Within G0W0 from r2SCAN (with r2SCAN's spin-orbit coupling added), InScTe3 (space group #36) is found to have a computed min. direct gap (G0W0, incl. SOC) of 1.45 eV and a computed minimum direct gap minus fundamental gap from G0W0 with spin-orbit coupling of 0.10 eV.
calcium metaplumbate (space group #62) was studied in G0W0 from r2SCAN (with r2SCAN's spin-orbit coupling added), where its computed min. direct gap (G0W0, incl. SOC) equals 1.92 eV and its computed minimum direct gap minus fundamental gap from G0W0 with spin-orbit coupling equals 0.00 eV.
ZrSi2O6 (space group #15) was studied in G0W0 from r2SCAN (with r2SCAN's spin-orbit coupling added), where its computed min. direct gap (G0W0, incl. SOC) equals 8.43 eV and its computed minimum direct gap minus fundamental gap from G0W0 with spin-orbit coupling equals 0.14 eV.
Within G0W0 from r2SCAN (with r2SCAN's spin-orbit coupling added), As2Te2Se (space group #166) is found to have a computed min. direct gap (G0W0, incl. SOC) of 0.60 eV and a computed minimum direct gap minus fundamental gap from G0W0 with spin-orbit coupling of 0.07 eV.
Within G0W0 from r2SCAN, geikielite (MgTiO3) (space group R-3) is found to have a computed min. direct gap (G0W0, incl. SOC) of 6.01 eV and a computed minimum direct gap minus fundamental gap from G0W0 with spin-orbit coupling of 0.02 eV.
Within G0W0 from r2SCAN (with r2SCAN's spin-orbit coupling added), Al2YN3 (space group #36) is found to have a computed min. direct gap (G0W0, incl. SOC) of 4.06 eV and a computed minimum direct gap minus fundamental gap from G0W0 with spin-orbit coupling of 0.13 eV.
Within G0W0 from r2SCAN (with r2SCAN's spin-orbit coupling added), SnTi2O6 (space group #136) is found to have a computed min. direct gap (G0W0, incl. SOC) of 3.41 eV and a computed minimum direct gap minus fundamental gap from G0W0 with spin-orbit coupling of 0.00 eV.
AlIn3As4 (space group #215) was studied in G0W0 from r2SCAN (with r2SCAN's spin-orbit coupling added), where its computed min. direct gap (G0W0, incl. SOC) equals 1.00 eV and its computed minimum direct gap minus fundamental gap from G0W0 with spin-orbit coupling equals 0.00 eV.
zirconia (space group #137) was studied in G0W0 from r2SCAN (with r2SCAN's spin-orbit coupling added), where its computed min. direct gap (G0W0, incl. SOC) equals 6.15 eV and its computed minimum direct gap minus fundamental gap from G0W0 with spin-orbit coupling equals 0.08 eV.
Within G0W0 from r2SCAN (with r2SCAN's spin-orbit coupling added), Ba3Al3N5 (space group P-1) is found to have a computed min. direct gap (G0W0, incl. SOC) of 3.12 eV and a computed minimum direct gap minus fundamental gap from G0W0 with spin-orbit coupling of 0.08 eV.
ScNaS2 (space group #166) was studied in G0W0 from r2SCAN, where its computed min. direct gap (G0W0, incl. SOC) equals 4.36 eV and its computed minimum direct gap minus fundamental gap from G0W0 with spin-orbit coupling equals 0.92 eV.
In3AlSb4 (space group P-43m) was studied in G0W0 from r2SCAN (with r2SCAN's spin-orbit coupling added), where its computed min. direct gap (G0W0, incl. SOC) equals 0.60 eV and its computed minimum direct gap minus fundamental gap from G0W0 with spin-orbit coupling equals 0.00 eV.
Within G0W0 from r2SCAN (with r2SCAN's spin-orbit coupling added), Al3GaN4 (space group #31) is found to have a computed min. direct gap (G0W0, incl. SOC) of 5.61 eV and a computed minimum direct gap minus fundamental gap from G0W0 with spin-orbit coupling of 0.00 eV.
Mg2Na3SbS6 (space group #12) was studied in G0W0 from r2SCAN (with r2SCAN's spin-orbit coupling added), where its computed min. direct gap (G0W0, incl. SOC) equals 2.62 eV and its computed minimum direct gap minus fundamental gap from G0W0 with spin-orbit coupling equals 0.04 eV.
Within G0W0 from r2SCAN (with r2SCAN's spin-orbit coupling added), La2CN3Cl (space group #65) is found to have a computed min. direct gap (G0W0, incl. SOC) of 3.76 eV and a computed minimum direct gap minus fundamental gap from G0W0 with spin-orbit coupling of 0.76 eV.
Within G0W0 from r2SCAN (with r2SCAN's spin-orbit coupling added), Ga2Si2O7 (space group #15) is found to have a computed min. direct gap (G0W0, incl. SOC) of 7.25 eV and a computed minimum direct gap minus fundamental gap from G0W0 with spin-orbit coupling of 0.00 eV.
Within G0W0 from r2SCAN (with r2SCAN's spin-orbit coupling added), Lu2SrS4 (space group #62) is found to have a computed min. direct gap (G0W0, incl. SOC) of 3.25 eV and a computed minimum direct gap minus fundamental gap from G0W0 with spin-orbit coupling of 0.00 eV.
Within G0W0 from r2SCAN (with r2SCAN's spin-orbit coupling added), SrHfN2 (space group P4/nmm) is found to have a computed min. direct gap (G0W0, incl. SOC) of 2.79 eV and a computed minimum direct gap minus fundamental gap from G0W0 with spin-orbit coupling of 0.00 eV.
Within G0W0 from r2SCAN (with r2SCAN's spin-orbit coupling added), Al2AsP (space group #115) is found to have a computed min. direct gap (G0W0, incl. SOC) of 2.43 eV and a computed minimum direct gap minus fundamental gap from G0W0 with spin-orbit coupling of 0.21 eV.
Within G0W0 from r2SCAN (with r2SCAN's spin-orbit coupling added), tetragonal lead titanate is found to have a computed min. direct gap (G0W0, incl. SOC) of 4.01 eV and a computed minimum direct gap minus fundamental gap from G0W0 with spin-orbit coupling of 0.53 eV.
Within G0W0 from r2SCAN (with r2SCAN's spin-orbit coupling added), calcium bismuth tantalate (space group #139) is found to have a computed min. direct gap (G0W0, incl. SOC) of 3.68 eV and a computed minimum direct gap minus fundamental gap from G0W0 with spin-orbit coupling of 0.53 eV.
Ba3TiO5 (space group I4/mcm) was studied in G0W0 from r2SCAN (with r2SCAN's spin-orbit coupling added), where its computed min. direct gap (G0W0, incl. SOC) equals 4.77 eV and its computed minimum direct gap minus fundamental gap from G0W0 with spin-orbit coupling equals 0.01 eV.
Within G0W0 from r2SCAN (with r2SCAN's spin-orbit coupling added), Ca4GeO6 (space group R-3c) is found to have a computed min. direct gap (G0W0, incl. SOC) of 6.24 eV and a computed minimum direct gap minus fundamental gap from G0W0 with spin-orbit coupling of 0.19 eV.
Within G0W0 from r2SCAN (with r2SCAN's spin-orbit coupling added), MgZnS2 (space group I-42d) is found to have a computed min. direct gap (G0W0, incl. SOC) of 4.61 eV and a computed minimum direct gap minus fundamental gap from G0W0 with spin-orbit coupling of 0.00 eV.
Zn2TeS (space group #122) was studied in G0W0 from r2SCAN (with r2SCAN's spin-orbit coupling added), where its computed min. direct gap (G0W0, incl. SOC) equals 2.69 eV and its computed minimum direct gap minus fundamental gap from G0W0 with spin-orbit coupling equals 0.00 eV.
Within G0W0 from r2SCAN (with r2SCAN's spin-orbit coupling added), Rb2PdTe2 (space group Immm) is found to have a computed min. direct gap (G0W0, incl. SOC) of 2.18 eV and a computed minimum direct gap minus fundamental gap from G0W0 with spin-orbit coupling of 0.65 eV.
SnGa2MgN4 (space group #31) was studied in G0W0 from r2SCAN (with r2SCAN's spin-orbit coupling added), where its computed min. direct gap (G0W0, incl. SOC) equals 2.84 eV and its computed minimum direct gap minus fundamental gap from G0W0 with spin-orbit coupling equals 0.00 eV.
BeSiAsP (space group #9) was studied in G0W0 from r2SCAN (with r2SCAN's spin-orbit coupling added), where its computed min. direct gap (G0W0, incl. SOC) equals 1.93 eV and its computed minimum direct gap minus fundamental gap from G0W0 with spin-orbit coupling equals 0.00 eV.
Within G0W0 from r2SCAN (with r2SCAN's spin-orbit coupling added), Ga2Mg2Se2S3 (space group #1) is found to have a computed min. direct gap (G0W0, incl. SOC) of 3.88 eV and a computed minimum direct gap minus fundamental gap from G0W0 with spin-orbit coupling of 0.00 eV.
Within G0W0 from r2SCAN (with r2SCAN's spin-orbit coupling added), HgAg2SiTeS3 (space group #8) is found to have a computed min. direct gap (G0W0, incl. SOC) of 1.38 eV and a computed minimum direct gap minus fundamental gap from G0W0 with spin-orbit coupling of 0.21 eV.
3R-silver gallium oxide was studied in G0W0 from r2SCAN (with r2SCAN's spin-orbit coupling added), where its computed min. direct gap (G0W0, incl. SOC) equals 3.58 eV and its computed minimum direct gap minus fundamental gap from G0W0 with spin-orbit coupling equals 1.46 eV.
Within G0W0 from r2SCAN (with r2SCAN's spin-orbit coupling added), Ga2Ge2O7 (space group #15) is found to have a computed min. direct gap (G0W0, incl. SOC) of 5.73 eV and a computed minimum direct gap minus fundamental gap from G0W0 with spin-orbit coupling of 0.00 eV.